DFT results

Within HSE06 + SOC, free carriers (electrons) in Zr$_{2}$Lu$_{2}$O$_{7}$ [C2/m, no. 12] is found to have a Seebeck coefficient at 900 K and a carrier concentration of 1e+18 cm⁻³ of -545 μV K⁻¹, a Seebeck coefficient at 900 K and a carrier concentration of 1e+19 cm⁻³ of -348 μV K⁻¹ and a Seebeck coefficient at 900 K and a carrier concentration of 1e+20 cm⁻³ of -164 μV K⁻¹. Within HSE06 + SOC, p-type carriers in NbLi$_{5}$O$_{5}$ [C2/c, no. 15] is found to have a Seebeck coefficient at 900 K and a carrier concentration of 1e+18 cm⁻³ of 860 μV K⁻¹, a Seebeck coefficient at 900 K and a carrier concentration of 1e+19 cm⁻³ of 662 μV K⁻¹, a Seebeck coefficient at 900 K and a carrier concentration of 1e+20 cm⁻³ of 463 μV K⁻¹ and a Seebeck coefficient at 900 K and a carrier concentration of 1e+21 cm⁻³ of 265 μV K⁻¹. Within HSE06 + SOC, holes in HgCd2O3 [R-3m] is found to have a Seebeck coefficient at 900 K and a carrier concentration of 1e+18 cm⁻³ of 818 μV K⁻¹, a Seebeck coefficient at 900 K and a carrier concentration of 1e+19 cm⁻³ of 628 μV K⁻¹, a Seebeck coefficient at 900 K and a carrier concentration of 1e+20 cm⁻³ of 430 μV K⁻¹ and a Seebeck coefficient at 900 K and a carrier concentration of 1e+21 cm⁻³ of 232 μV K⁻¹. Within HSE06 + SOC, free carriers (electrons) in BaAl$_{2}$P$_{4}$O$_{14}$ [P$\bar{1}$, no. 2] is found to have a Seebeck coefficient at 900 K and a carrier concentration of 1e+18 cm⁻³ of -577 μV K⁻¹, a Seebeck coefficient at 900 K and a carrier concentration of 1e+19 cm⁻³ of -380 μV K⁻¹, a Seebeck coefficient at 900 K and a carrier concentration of 1e+20 cm⁻³ of -191 μV K⁻¹ and a Seebeck coefficient at 900 K and a carrier concentration of 1e+21 cm⁻³ of -45 μV K⁻¹.